Calculated properties

## Ga₂MgMnO₆ [R3, No. 146], at 600 K
r2SCAN+U results
frequency below which heat is carried (50%): 84 cm-1
frequency below which heat is carried (90%): 175 cm-1

## GaInSSe [P-3m1, No. 164]
r2SCAN+rVV10 results
rms displacement along one axis at 0 K (In): 0.043 Å
rms displacement along one axis at 0 K (Ga): 0.046 Å
rms displacement along one axis at 0 K (Se): 0.045 Å
rms displacement along one axis at 0 K (S): 0.054 Å

## InSbSe [Cm, No. 8]
r2SCAN with spin–orbit coupling results
undoped Seebeck coefficient with scattering by density of states (600 K): -930 μV/K
undoped Seebeck coefficient with scattering by density of states (900 K): -627 μV/K

## IrO₆ScSr₃ [R-3c, No. 167]
r²SCAN results
nearest neighbours (Ir–O): 2.08 Å
nearest neighbours (Sc–O): 2.15 Å
nearest neighbours (Sr–O): 2.47 Å

## Al₃AsTe₃ [Cm, No. 8]
r2SCAN with spin–orbit coupling results
remark: The undoped crystal's own electrons and holes change the coefficient by 10 μV/K or more up to 10¹⁹ per cm³ at 900 K, and the second set's often at heavier doping and lower temperature too. Those values hang on the gap, and on giving electrons and holes the same relaxation time. r2SCAN usually makes a gap too narrow. HSE06 gives these bands a gap of 1.13 eV
undoped conductivity over relaxation time (best conducting, 600 K): 0.0049 ×10¹⁸ per Ω m s
undoped conductivity over relaxation time (best conducting, 900 K): 0.13 ×10¹⁸ per Ω m s
undoped conductivity over relaxation time (second, 600 K): 0.0041 ×10¹⁸ per Ω m s
undoped conductivity over relaxation time (second, 900 K): 0.10 ×10¹⁸ per Ω m s
undoped conductivity over relaxation time (third, 600 K): 0.0012 ×10¹⁸ per Ω m s
undoped conductivity over relaxation time (third, 900 K): 0.030 ×10¹⁸ per Ω m s

## B₆CaHfO₁₈Sr₆ [R-3, No. 148]
r²SCAN results
mean linear thermal expansion at 300 K: 15.9 ppm/K
fully quasi harmonic thermal expansion at 300 K: 18.1 ppm/K
mean Gruneisen parameter at 300 K: 1.36
thermal pressure at 300 K: 3.0 MPa/K
zero point swelling: 0.92 % of volume
volume at 300 K: 12.95 Å³/atom

## In₂MoO₈Sb [Cmmm, No. 65]
r2SCAN+U results
computed least direct gap: 2.54 eV
computed band gap with spin-orbit coupling: 2.41 eV

## AgSb2F12 [P-1]
r2SCAN+rVV10 results
computed least direct gap: 1.14 eV
computed band gap with spin-orbit coupling: 1.13 eV